Calculated properties

gaseous Ni(OH)(hfac) (name: (hexafluoroacetylacetonato)(hydroxo)nickel) was studied in PBE0-D3(BJ)//ωB97X-D3(BJ) (remark: not checked against measurements; a ground state's spin is unsure), where its adiabatic ionization energy equals 9.71 eV.
Within ωB97M-V//ωB97X-D3(BJ), gaseous Ru(vtms)(CO)2 (name: dicarbonyl(vinyltrimethylsilane)ruthenium) (remark: not checked against measurements) is found to have an adiabatic ionization energy of 6.46 eV.
gaseous SbCl2(OtBu) (name: (tert-butoxo)dichloroantimony) was studied in CCSD(T)//ωB97X-D3(BJ) (remark: not checked against measurements; the ion is at best metastable), where its adiabatic ionization energy equals 9.54 eV.
gaseous IrO2I2 (name: diiododioxoiridium) was studied in r²SCAN-D4//ωB97X-D3(BJ) (remark: not checked against measurements; this method's vertical and adiabatic electronic energies are in an impossible order, so at least one is poor), where its adiabatic ionization energy (the cation is rearranged) equals 8.93 eV.
Within ωB97M-V//ωB97X-D3(BJ), gaseous Mn(CO)(NH3) (name: ammine(carbonyl)manganese) (remark: not checked against measurements; spin-contaminated) is found to have an adiabatic ionization energy of 5.41 eV.
Within CCSD(T)//ωB97X-D3(BJ), gaseous GaMe2(NC4H8) (name: dimethyl(pyrrolidino)gallium) (remark: not checked against measurements) is found to have an adiabatic ionization energy of 7.32 eV.
Within ωB97M-V//ωB97X-D3(BJ), gaseous ReBr5 (name: rhenium pentabromide) (remark: not checked against measurements) is found to have an adiabatic ionization energy of 9.18 eV, an adiabatic electron affinity of 4.09 eV and an anion vertical detachment energy of 4.59 eV.
gaseous Hf(SiCl3)(NMe2)2 (name: bis(dimethylamido)(trichlorosilyl)hafnium) was studied in ωB97M-V//ωB97X-D3(BJ) (remark: not checked against measurements), where its adiabatic ionization energy (the cation is rearranged) equals 4.98 eV.
gaseous Pd(Me-amd) (name: (N,N'-dimethylacetamidinato)palladium) was studied in ωB97M-V//ωB97X-D3(BJ) (remark: not checked against measurements), where its adiabatic ionization energy equals 6.65 eV.
gaseous Se(NH2)(NEt2) (name: amido(diethylamido)selenium) was studied in CCSD(T)//ωB97X-D3(BJ) (remark: not checked against measurements; the ion is at best metastable), where its adiabatic ionization energy equals 7.30 eV, its adiabatic electron affinity equals -0.05 eV and its anion vertical detachment energy equals 1.35 eV.
gaseous MgCp(OH2) (name: aqua(cyclopentadienyl)magnesium) was studied in ωB97M-V//ωB97X-D3(BJ) (remark: not checked against measurements), where its adiabatic ionization energy equals 4.84 eV.
Within B2GP-PLYP-D3(BJ)//ωB97X-D3(BJ), gaseous TeCl(NEt2) (name: chloro(diethylamido)tellurium) (remark: not checked against measurements; the ion is at best metastable) is found to have an adiabatic ionization energy of 7.60 eV.